Task: estimate the DFT (r2SCAN) result for tetragonal Pd2AgSn (P4/mmm, no. 123) (remark: without LO-TO splitting).
Answer: highest Γ-point phonon frequency 187 1/cm